Simulation summary

Compound & Symmetry & System & Theory & Remark & Surface energy γ [J/m²] \\
\hline
La$_{2}$FeTiAsN$_{3}$ & P4/nmm, no. 129 & (001) facet & r2SCAN & may be polar & 1.4 \\
Ga$_{3}$VO$_{7}$ & R3m, no. 160 & (13-41) facet & r2SCAN & - & 1.0 \\
RuCuZn$_{2}$ & Cmcm, no. 63 & (010) facet & r2SCAN & - & 1.6 \\
Ge$_{3}$ReO$_{8}$ & Pmn2$_{1}$, no. 31 & (010) facet & r2SCAN & perhaps lowered by a distortion & 1.0 \\
Li$_{4}$BeSe$_{3}$ & I4$_{1}$/a, no. 88 & (101) facet & r2SCAN & - & 0.3 \\
CaFeSn(PO4)3 & R3c & (10-14) surface & r2SCAN+U & may be polar & 0.8 \\
K$_{2}$Na$_{3}$SiP$_{3}$ & P2$_{1}$/c, no. 14 & (10-1) facet & r2SCAN & - & 0.4 \\
Ni$_{2}$SbTe & P-6m2, no. 187 & (11-21) facet, no spin & r2SCAN & - & 0.7 \\
Ca$_{6}$CoPd$_{8}$Si$_{3}$ & C2/m, no. 12 & (110) facet, no spin & PBEsol & - & 1.1 \\
PoTeSe & Pmn2$_{1}$, no. 31 & (013) facet & r2SCAN+rVV10 & may be polar & 0.3 \\
Sr2Sb2Te3 & R-3m & (01-18) surface & r2SCAN+rVV10 & - & 0.4 \\
Be15SiB2C6 & Imm2 & (101) surface & r2SCAN & - & 1.4 \\